Calculated properties

HSE gives CaBe2As2 (space group P-3m1) a computed energy band gap of 1.2 eV.
r2SCAN+rVV10 predicts that SrCaSi (space group F$\bar{4}$3m) has a computed energy band gap of 0.6 eV.
r2SCAN+rVV10 gives barite-type KClO$_4$ a computed energy band gap of 6.8 eV. Experiment gives it a band gap of 6.0 eV (approximate value).
DD-RSH-CAM with spin-orbit coupling gives Pa$_2$ZrO$_5$S$_2$ (space group P3m1) a computed energy band gap of 2.7 eV.
vdW-DF-cx gives CaPb$_2$I$_6$ (space group R$\bar{3}$) a computed energy band gap of 2.8 eV.
HSE predicts that NaAuBr$_4$ (space group P$\bar{1}$) has a computed energy band gap of 2.0 eV.
r2SCAN+rVV10 gives Tl$_2$ReF$_6$ (space group Fm$\bar{3}$m) a computed energy band gap of 2.6 eV.
HSE gives BaCuBi (space group P63/mmc) a computed energy band gap of 0.2 eV.